First-principles data

VInBiF₆ (P3, #143); PBEsol; second-order elastic constant C44 9.73 GPa; largest on-site spin moment 2.209 μB; Poisson's ratio (Hill) 0.279; longitudinal acoustic velocity (polycrystalline average) 2.258 km s⁻¹; speed of sound (shear waves, polycrystal) 1.250 km s⁻¹; ΘD (elastic) 161.8 K
CuSnCl₆ (R-3, #148); rev-vdW-DF2+SOC; net magnetic moment μ 0.12 μB/atom
ordered Mg₀.₅Cd₀.₅S (R3m, #160), under uniaxial strain of -0.5% in the [0001] direction; revTPSS; volume 24.2 Å³ per atom
LiCaCoH6 (F-43m), +2% biaxial strain in the (110) plane, other dimensions held; PBE0; theoretical band gap 5.22 eV
V₂W₂O₁₁ (R-3m, #166); MACE-MPA-0+D3(BJ) (machine-learned potential) (remark: without LO-TO splitting); ω_max(Γ) 979 1/cm
HfTaGaC (P-3m1, #164), -0.5% (11-20) biaxial strain; HSE06; theoretical band gap 0.00 eV
Ag₃Al₂GaSe₆ (C2, #5); SevenNet-0 (machine-learned potential); incompressibility 48 GPa
TaNbCo₃Cu (R3m, #160), +3% (0001) biaxial strain; HSE06; volume 13.1 Å³ per atom